First-principles data

Calculations on a corundum-type gallia(0001) slab (4.5 Å film) with MACE-MPA-0 (machine-learned potential) yield a surface energy of 1.11 J m-2. With GGA-PBE, we obtain for an orthorhombic CdHg<sub>4</sub>Se<sub>4</sub>Te(010) slab (Imm2) (9.0 Å film) a surface energy of 0.13 J m-2.